Computed values

We ran PBEsol ΔSCF on r²SCAN+rVV10 geometries on a surface Zr atom (bonded to 6 O, and to Cl of the adsorbate; 1.3 Å below the adsorbate-free surface's top heavy atom; one of 2 alike) beside intact adsorbed MoOCl4 on bare monoclinic ZrO2(-111) (coverage 0.75 per nm²) (remark: its lab check passed, but had no case like this; partly dissociated, with a bond stretched by over 18%; its calibration, in a metal, may not carry over; less sure for a transition metal in a compound) and found that its Zr 3d5/2 binding energy (referenced to the vacuum level of the adsorbate-free surface, calibrated to one measured line) is 186.41 eV.